Hf1 Nb1 Se6 Zr1, two-dimensional structure; LDA; mean density of states in a window of roughly ±0.2 eV centred on E_F 0.506 states/eV per atom
P1 Pb3 Sb1 (Pmm2, no. 25); PBEsol; mean density of states in a window of roughly ±0.2 eV centred on E_F 0.330 states/eV per atom
B1 Fe1 Ni1 P1 (Pm, no. 6); r2SCAN; mean density of states in a window of roughly ±0.2 eV centred on E_F 0.511 states/eV per atom
Au1 C1 K5 S1 (R3m, no. 160); PBE+D3(BJ); mean density of states in a window of roughly ±0.2 eV centred on E_F 0.848 states/eV per atom
TiMo3 (R-3m); PBE; mean density of states in a window of roughly ±0.2 eV centred on E_F 0.788 states/eV per atom; average electron speed at the Fermi level 5.402 10⁵ m/s
Cu1 Pb1 Pd2 (P6̄m2, no. 187), under an applied pressure of 4 GPa; r2SCAN+rVV10; mean density of states in a window of roughly ±0.2 eV centred on E_F 0.520 states/eV per atom
Fe1 Pd1 (Pm3̄m, no. 221); revTPSS (remark: not the ground state); mean density of states in a window of roughly ±0.2 eV centred on E_F 1.226 states/eV per atom; spin polarization near the Fermi level -82.32 %; max. atomic spin moment m_s 3.078 μ_B [lab value: Fe1 Pd1 (CuAuI type, P4/mmm): ordered moment = 2.85 μB (for Fe)]
Ge4 Ni2 Pt1 Ru1 (Pm, no. 6), +1.5% isotropic strain within the (010) plane; PBEsol; mean density of states in a window of roughly ±0.2 eV centred on E_F 0.299 states/eV per atom
Pd3Ru2PtSi3 (Amm2); PBEsol; mean density of states in a window of roughly ±0.2 eV centred on E_F 0.547 states/eV per atom
Co3 Ge2 Si1 Ti3 (P6̄, no. 174), -1% isotropic strain within the (0001) plane; PBEsol; mean density of states in a window of roughly ±0.2 eV centred on E_F 0.726 states/eV per atom; strain energy 2.252 meV per atom; average of the two in-plane principal stresses (tension taken as positive) -2.930 GPa
Hf1 N5 Nb2 Ta2 (I4mm, no. 107), -1.6% isotropic strain within the (001) plane; PBEsol (remark: doubtful); mean density of states in a window of roughly ±0.2 eV centred on E_F 0.327 states/eV per atom; strain energy 15.30 meV per atom
Bi2 Cl2 Cu2 N1 Sb1 (R3m, no. 160), under an applied pressure of 1.5 GPa; rVV10; mean density of states in a window of roughly ±0.2 eV centred on E_F 0.503 states/eV per atom
MoVS2Se2 (P3m1), +1.5% biaxial strain in the (0001) plane; PBE+D3(BJ) (remark: doubtful: the average over energy may be far from the value at the Fermi level itself, and can even change the other way); mean density of states in a window of roughly ±0.2 eV centred on E_F 0.292 states/eV per atom; spin polarization near the Fermi level -48.61 %
Cu6 Ir3 Pt1 (P6̄m2, no. 187); PBEsol; mean density of states in a window of roughly ±0.2 eV centred on E_F 0.946 states/eV per atom
Ge1 W1 (P2₁3, no. 198); PBEsol; mean density of states in a window of roughly ±0.2 eV centred on E_F 0.617 states/eV per atom
Nb2 Se1 Te3, two-dimensional structure, same cell size and shape as Hf₂Te₃Se; PBE; mean density of states in a window of roughly ±0.2 eV centred on E_F 1.031 states/eV per atom
Ge1 Pd4 Si3 (R3, no. 146); r2SCAN; mean density of states in a window of roughly ±0.2 eV centred on E_F 0.280 states/eV per atom
Br2 Mo1 N2 W1 (P6̄m2, no. 187); LAK; mean density of states in a window of roughly ±0.2 eV centred on E_F 0.774 states/eV per atom
L12 MnPt₃; LDA; mean density of states in a window of roughly ±0.2 eV centred on E_F 0.908 states/eV per atom; average electron speed at the Fermi level 3.724 10⁵ m/s; spin polarization near the Fermi level 31.04 %; max. atomic spin moment m_s 3.679 μ_B [lab value: ordered moment = 3.6 μB (Cu3Au type, for Mn, 77 K, neutron diffraction and magnetization)]
Mo1 W3 (R3̄m, no. 166), +3.6% (112̄0) biaxial strain, out-of-plane dimension fixed; PBE; mean density of states in a window of roughly ±0.2 eV centred on E_F 0.517 states/eV per atom; average electron speed at the Fermi level 6.971 10⁵ m/s; strain energy 78.90 meV per atom; average of the two in-plane principal stresses (tension taken as positive) 20.21 GPa
hcp Au (P63/mmc); r2SCAN; mean density of states in a window of roughly ±0.2 eV centred on E_F 0.288 states/eV per atom; average electron speed at the Fermi level 13.42 10⁵ m/s
Ca2TiCrO6 (P4/mmm); PBE; mean density of states in a window of roughly ±0.2 eV centred on E_F 0.311 states/eV per atom; spin polarization near the Fermi level 99.41 %; max. atomic spin moment m_s 1.826 μ_B
Ir1 O4 Pt1 (P3̄m1, no. 164), -0.8% isotropic strain within the (0001) plane; PBE+D3(BJ); mean density of states in a window of roughly ±0.2 eV centred on E_F 0.440 states/eV per atom; strain energy 2.070 meV per atom; average of the two in-plane principal stresses (tension taken as positive) -3.523 GPa
1T-NbSe₂, -3% isotropic strain within the (0001) plane; PBE+D3(BJ); mean density of states in a window of roughly ±0.2 eV centred on E_F 0.517 states/eV per atom; average electron speed at the Fermi level 5.603 10⁵ m/s; strain energy 21.57 meV per atom; average of the two in-plane principal stresses (tension taken as positive) -5.883 GPa
Co2 Eu1 Ge2 (I4/mmm, no. 139); PBE (remark: doubtful); mean density of states in a window of roughly ±0.2 eV centred on E_F 1.140 states/eV per atom; spin polarization near the Fermi level 52.53 %
C1 Si7 (R3m, no. 160); GFN1-xTB (tight binding); mean density of states in a window of roughly ±0.2 eV centred on E_F 0.060 states/eV per atom
Co3 Fe4 Ni1 (P4/mmm, no. 123); LAK; mean density of states in a window of roughly ±0.2 eV centred on E_F 0.677 states/eV per atom; spin polarization near the Fermi level -60.86 %; max. atomic spin moment m_s 3.144 μ_B
Al3 Co1 Ta1 Ti1 (Amm2, no. 38), +2.25% isotropic strain within the (010) plane; PBEsol; mean density of states in a window of roughly ±0.2 eV centred on E_F 0.486 states/eV per atom; strain energy 8.605 meV per atom; average of the two in-plane principal stresses (tension taken as positive) 4.140 GPa
Ge1 Mn6 Pb1 (P4/mmm, no. 123); PBE (remark: not the ground state); mean density of states in a window of roughly ±0.2 eV centred on E_F 0.977 states/eV per atom; spin polarization near the Fermi level -28.89 %; max. atomic spin moment m_s 2.411 μ_B
Cl4 Cu1 Hg1 (P4̄m2, no. 115); PBE+D3 (remark: doubtful: the run may have ended in a false, metastable or unconverged electronic or spin state); mean density of states in a window of roughly ±0.2 eV centred on E_F 0.766 states/eV per atom; max. atomic spin moment m_s 0.001 μ_B
AuAg3In2 (P-6m2), at 2 GPa; PBEsol; mean density of states in a window of roughly ±0.2 eV centred on E_F 0.225 states/eV per atom
Co1 Ni2 Pd3 (Amm2, no. 38), +1% isotropic strain within the (001) plane; PBEsol; mean density of states in a window of roughly ±0.2 eV centred on E_F 1.493 states/eV per atom; spin polarization near the Fermi level -78.33 %; max. atomic spin moment m_s 2.001 μ_B; strain energy 2.309 meV per atom; average of the two in-plane principal stresses (tension taken as positive) 3.031 GPa